Computed values

Formula	Space group	Theory	Result
LaAg3Cl6	R-3	r2SCAN+rVV10	in-plane (ab) hole effective mass 6.1 mₑ; hole effective mass along [001] 12 mₑ
NaCmTiO₄	P4/nmm, #129	r²SCAN	in-plane (ab) hole effective mass 1.5 mₑ
C18H16CuNa2O16	P-1	r2SCAN+rVV10	effective mass of holes in a direction inclined at 9° to [101̄] 7.6 mₑ; effective mass of holes in a direction inclined at 20° to [11̄1] 45 mₑ
TlYP2S6	P21	r²SCAN	hole effective mass mh* at 3° from [100] 0.60 mₑ; hole eff. mass (b direction) 3.7 mₑ; hole effective mass at 3° from the normal to the ab plane 12 mₑ
ScDyTl₂S₄	P2/m, #10	r²SCAN	mh* (⊥ ab plane) 0.19 mₑ; hole eff. mass (b direction) 0.70 mₑ; hole effective mass along [100] 0.71 mₑ
BiAtCl2	C2/m	r2SCAN+rVV10	effective mass of holes in the [101] direction 1.7 mₑ; hole eff. mass (b direction) 2.6 mₑ; effective mass of holes in a direction inclined at 3° to [101̄] 2.7 mₑ
C₁₄H₉Cl₂NO	P2₁, #4	r2SCAN+rVV10	hole effective mass mh* at 12° from [100] 43 mₑ
VPaPb₂O₆	P2₁/c, #14	r²SCAN	hole eff. mass (b direction) 11 mₑ; hole effective mass mh* at 2° from [100] 13 mₑ; hole effective mass at 2° from the normal to the ab plane 37 mₑ
Tl2CdGeO4	Pmn21	r2SCAN+rVV10	hole effective mass along [100] 0.47 mₑ; hole effective mass along [001] 1.0 mₑ; hole eff. mass (b direction) 3.4 mₑ
Rb2Sc2NpSe6	C2/m	r2SCAN+rVV10	hole eff. mass (b direction) 3.1 mₑ; hole effective mass along [100] 5.1 mₑ
HgCs₂BrCl₃	Immm, #71	r2SCAN+rVV10	hole eff. mass (b direction) 0.31 mₑ; hole effective mass along [100] 0.41 mₑ
HfAg₂RbCsSe₄	P2, #3	r2SCAN+rVV10	hole effective mass along [100] 0.59 mₑ; hole eff. mass (b direction) 0.65 mₑ; mh* (⊥ ab plane) 6.5 mₑ